[SOGGA] MgZrSb (P4/nmm, #129): mean density of states in a window of roughly ±0.2 eV centred on E_F = 0.278 states/eV per atom, isotropic shear modulus μ (Hill approximation) = 39.67 GPa, Young's modulus (Voigt–Reuss–Hill average) = 101.6 GPa, single-crystal elastic constant C11 = 115.3 GPa, single-crystal elastic constant C12 = 63.50 GPa, single-crystal elastic constant C13 = 43.22 GPa
[r²SCAN] AgCu3In (P-1), (001) surface, 18.2 Å film: mean density of states in a window of roughly ±0.2 eV centred on E_F = 0.309 states/eV per atom
[HSE] TaPt (Pmma), (001) surface, 19.9 Å film: mean density of states in a window of roughly ±0.2 eV centred on E_F = 0.616 states/eV per atom
[HSE] Pt (Fm-3m, #225), (110) surface, film thickness 9.7 Å: mean density of states in a window of roughly ±0.2 eV centred on E_F = 1.017 states/eV per atom
[vdW-DF] FeIr2Pd (R-3m), (11-20) surface, 8.1 Å film: mean density of states in a window of roughly ±0.2 eV centred on E_F = 1.186 states/eV per atom, spin polarization near E_F = 2.11 %, maximum spin magnetic moment on a single atom = 2.922 Bohr magnetons
[GGA-PBEsol] Ba₃Ti₂O₆ (I4/mmm, #139), (101) surface, film thickness 11.7 Å: mean density of states in a window of roughly ±0.2 eV centred on E_F = 0.473 states/eV per atom
[DFT-LDA] TaIr₄Al₅ (P4/mmm, #123), (101) surface, film thickness 8.7 Å: mean density of states in a window of roughly ±0.2 eV centred on E_F = 0.424 states/eV per atom
[DFT-LDA] Ca₂YGa₆, slab cut parallel to the (10-10) plane, ~13 Å thick ({11-20} of the parent hexagonal lattice): mean density of states in a window of roughly ±0.2 eV centred on E_F = 0.543 states/eV per atom
[r²SCAN] Zr₄AlAs (P4/mcc, #124), (101) surface, film thickness 8.4 Å: mean density of states in a window of roughly ±0.2 eV centred on E_F = 0.806 states/eV per atom
[r²SCAN] Zr₂Co₃Al (P6₃/mmc, #194), (10-10) surface, film thickness 4.4 Å: mean density of states in a window of roughly ±0.2 eV centred on E_F = 0.909 states/eV per atom, spin polarization near E_F = -20.75 %, maximum spin magnetic moment on a single atom = 1.897 Bohr magnetons
[GGA-PBEsol] La2RuIr3 (P63/mmc), (10-10) surface, 9.4 Å film: mean density of states in a window of roughly ±0.2 eV centred on E_F = 0.917 states/eV per atom
[r2SCAN+D3(BJ)-ATM] Hf₃ZrC₂Sn₂ (P3m1, #156): mean density of states in a window of roughly ±0.2 eV centred on E_F = 0.363 states/eV per atom